Calculated properties

Within ωB97M-V/SMD//B3LYP-D4 with 12 explicit outer waters and a learned potential's vibrations, the aqueous conversion of [TeO2(OH)4]²⁻ (octahedral, singlet) to [TeO4]²⁻ (tetrahedral, singlet) (balanced by liquid water) (remark: not checked against measurements; unsure by about 10 kJ/mol) is found to have a standard Gibbs energy change at 25 °C of 22.0 kJ/mol.
Within r2SCAN-D4/SMD//B3LYP-D4 with no outer waters, the aqueous conversion of [Zn(CH5N)(H2O)5]²⁺ (octahedral, singlet, ligand bound by 1 amine N) to [Zn(CH5N)(H2O)4]²⁺ (trigonal bipyramidal, singlet, ligand bound by 1 amine N) (balanced by liquid water; ligand, in any protonation state: methylamine) (remark: not checked against measurements) is found to have a standard Gibbs energy change at 25 °C of 6.2 kJ/mol.
the coordination change in water from six-coordinate octahedral [SnF(OH)3(H2O)2] to five-coordinate trigonal bipyramidal [SnF(OH)3(H2O)] (both in the singlet state) (balanced by liquid water) was studied in ωB97M-V/SMD//B3LYP-D4 with no outer waters (remark: not checked against measurements), where its standard Gibbs energy change at 25 °C equals 13.4 kJ/mol.
Within LC-ωPBE-D3(BJ)/SMD//B3LYP-D4 with no outer waters, the aqueous conversion of [Ni(C2H6NO)(H2O)4]⁺ (octahedral, triplet, ligand bound by 1 alcohol O and 1 amine N) to [Ni(C2H7NO)(OH)(H2O)4]⁺ (octahedral, triplet, ligand bound by 1 amine N, protonated at alcohol O) (balanced by liquid water; ligand, in any protonation state: ethanolamine) (remark: not checked against measurements) is found to have a standard Gibbs energy change at 25 °C of 6.9 kJ/mol.
Within LC-ωPBE-D3(BJ)/SMD//B3LYP-D4 with no outer waters, the aqueous conversion of [Zn(N2H4)(H2O)5]²⁺ (octahedral, singlet, ligand bound by 1 amine N) to [Zn(N2H4)(H2O)4]²⁺ (trigonal bipyramidal, singlet, ligand bound by 1 amine N) (balanced by liquid water; ligand, in any protonation state: hydrazine) (remark: not checked against measurements) is found to have a standard Gibbs energy change at 25 °C of 2.2 kJ/mol.
the aqueous conversion of [CoCl(OH)(H2O)3] (trigonal bipyramidal, quartet) to [CoCl(OH)(H2O)4] (octahedral, quartet) (balanced by liquid water) was studied in LC-ωPBE-D3(BJ)/SMD//B3LYP-D4 with no outer waters (remark: not checked against measurements), where its standard Gibbs energy change at 25 °C equals 13.9 kJ/mol.
the aqueous conversion of [Ti(C2O4)(OH)3(H2O)]⁻ (distorted octahedral, singlet, ligand bound by 2 carboxyl O) to [TiO(C2O4)(OH)(H2O)]⁻ (square pyramidal, singlet, ligand bound by 2 carboxyl O) (balanced by liquid water; ligand, in any protonation state: oxalate) was studied in r2SCAN-D4/SMD//B3LYP-D4 with no outer waters (remark: not checked against measurements), where its standard Gibbs energy change at 25 °C equals 18.5 kJ/mol.
the reaction [Ce(OH)4(H2O)2] (distorted octahedral, S = 0) → [Ce(OH)4(H2O)] (trigonal bipyramidal, S = 0) in water (balanced by liquid water) was studied in PBE0-D3(BJ)/SMD//B3LYP-D4 with no outer waters (remark: not checked against measurements), where its standard Gibbs energy change at 25 °C equals 3.6 kJ/mol.